wurtzite aluminum nitride in No. 186, magnesium at the aluminum position paired with scandium at the aluminum position, charge 0, spin 1/2, about Cs symmetry, nucleus: Al with 4 N at 1.87 to 1.91 Å, 1.91 Å from the atom with the most spin, mean of 2 alike
functional: r2SCAN on HSE06 geometries
quadrupole coupling constant C_Q(²⁷Al): 5.00 MHz
Voronoi spin population of the atom: -0.004 electrons